Task: estimate the r²SCAN+rVV10 result for Pca21-phase Hf0.5Zr0.5O2 doped with 6.25% La and 6.25% Y (cation-site basis) and containing 3.12% compensating O vacancies (O-site basis) (zero stress, one Hf14Zr14La2Y2O62 SQS supercell, best unconstrained minimum-energy path found for switching 32 f.u.) (remark: the saddle is unconfirmed).
Answer: volume per cation site (at the transition state) 34.58 Å³ and calculated band gap (at the transition state) 3.69 eV

Task: estimate the rev-vdW-DF2 result for Ga substituting for one Cu atom at a depth of 1.2 Å in Cu(110) (remark: this method missed its lab check on pure metals).
Answer: substitution energy (Ga taken from gaseous GaH3 minus 3/2 H2, Cu returned to solid Cu) -1.98 eV and segregation energy (from the like site 3.7 Å deep, negative if this site is favored) -0.15 eV

Task: estimate the r2SCAN result for a Zn atom (bonded to 4 O; 2.42 Å from the defect) at interstitial H (charge -1; as H on metal; nearest metals Zn at 1.7 Å, Zn at 1.7 Å, Zn at 2.4 Å, Zn at 2.5 Å and Zn at 3.0 Å) in amorphous InGaZnO4 cooled from the melt at 270 K/ps (remark: such values missed their lab check; a learned potential made the glass; usually not the lowest form at this charge).
Answer: quadrupole coupling C_Q of ⁶⁷Zn 30.1 MHz and field-gradient asymmetry η 0.24

Q: What does r²SCAN+rVV10 give for the (100) 180° DW in polar Pca21-phase Hf0.5Zr0.5O2 (with the tetragonal pattern kept and the polar layers in register, cations ordered in planes that alternate along c) (remark: not checked against measurements; the cell's two walls differ)?
A: The wall energy is 251.7 mJ/m², the barrier for the whole wall to move one step (with oxygen staying in its cation tetrahedron) is 100.3 mJ/m² and the field that removes the barrier for the whole wall to move at 0 K (with oxygen staying in its cation tetrahedron) is 9.6 MV/cm.